DFT results

rev-vdW-DF2 predicts that MoI₄* → MoI₃* + I* on Mo(110) precovered with 14.3 Zn/nm² (lateral cell area: 1.12 nm²) has a r(Mo···I) of the scissile bond in the transition structure of 4.07 Å, an imaginary frequency of the transition state (magnitude, rigid slab) of 26 cm⁻¹, a q_Bader(ads) at the TS of -0.95 e and an E_ZPE(TS) − E_ZPE(IS) of -0.01 eV.